1. aluminum phosphide [F-43m, No. 216], Zn on Al's site at the intrinsic stacking fault on (111), -1 charge state, referenced to the corresponding bulk site on the energetically favored side of the polar fault: HSE06 on r2SCAN geometries (VASP) (remark: not checked against measurements; uncertain by about 0.005 eV from the potential step across the fault) site energy (0.4 Å from the fault's middle towards the cation face, in hexagonal stacking) 0.030 eV, site energy (2.8 Å from the fault's middle towards the anion face, in hexagonal stacking) -0.005 eV, site energy (5.9 Å from the fault's middle towards the anion face, in cubic stacking) -0.004 eV
2. a-Si$_3$N$_4$ surface bearing 4.3 NH$_2$ groups and 4.3 NH groups per nm², reaction [C5H7O2]* + Ru(chd)(CO)3 → [C5H7O2]Ru(chd)(CO)2* + CO (Ru(chd)(CO)3 = tricarbonyl(1,3-cyclohexadiene)ruthenium) at a full inhibitor layer of acetylacetone (enol) (bound by Hacac + NH2* → C5H7O2* + NH3; 3.4 per nm²), 1.16 nm² surface unit cell: ωB97M-V//r2SCAN+rVV10 (remark: not checked against measurements; its edge-sharing tetrahedra may be unusually reactive; one patch of a glass that a learned potential made; the slab has a lower form) reaction energy (from the separated reactants to the adsorbed products) 0.45 eV, reaction energy (from the separated reactants to the separated products) 0.62 eV
3. reaction 13/5 Al(CH3CH(CH2)CH3)3(g) + Ni(CH2CHCH2)Cp(g) → NiAl(s) + 8/5 AlCp(g) + 39/5 CH3C(CH2)CH3(g) + 49/10 H2(g): CCSD(T) with measured sublimation enthalpies and rev-vdW-DF2's formation energy of the solid reaction enthalpy at 298 K 4.93 eV
4. cyclo[C(CHCH$_2$)CCHCHCH]* on Ru(10-15): rev-vdW-DF2 (remark: this method missed its lab check) formation energy (against CH4(g) and H2(g)) 5.05 eV
5. antiferrodistortive strontium titanate, strontium–oxygen divacancy, charge +1, spin 1/2, on the O site with 4 Sr and 2 Ti at a mean 2.49 Å, about C1 symmetry, nucleus: O with 2 Ti at 1.86 to 1.95 Å and 3 Sr at 2.76 to 2.84 Å, 2.68 Å from the atom with the most spin: r2SCAN on HSE06 geometries (remark: this charge is never the stable one; some of the distortion may be the host's own) quadrupole coupling eQVzz/h of ¹⁷O -0.82 MHz, net spin on the atom (in its Voronoi cell) 0.021 electrons
6. Al$_2$O$_3$(0001) (α phase, clean surface), surface Al atom (bonded to 3 O, and to I of the adsorbate; 0.5 Å above the adsorbate-free surface's top heavy atom) beside reacted HfI4 (split into HfI3 (on Al and O) and I (on Al)), coverage 0.73 × 10¹⁴ cm⁻²: HSE06 ΔSCF on r2SCAN+rVV10 geometries (remark: its lab check passed, but had no case like this; other products may be lower) core-level Al 2p3/2 binding-energy shift (relative to the substrate's own line) -0.86 eV
7. fluorinated wurtzite ZnO(10-10), with 11.9 F per nm², reaction Zn(OiPr)* + F* → Zn vacancy + ZnF(OiPr)(g) at a top Zn atom (originally bonded to 4 F and 1 O), 1.34 nm² cell: RPBE//r2SCAN+rVV10 (remark: not checked against measurements; the surface is metastable, as it has a lower form) desorption energy of the etch product 1.44 eV
8. dissociative electron capture by gaseous MoBr2(CO)2 to give MoBr(CO)2 + Br⁻: r2SCAN-D4//ωB97X-D3(BJ) (remark: not checked against measurements; a ground state's spin is unsure) thermochemical threshold energy at 0 K 0.33 eV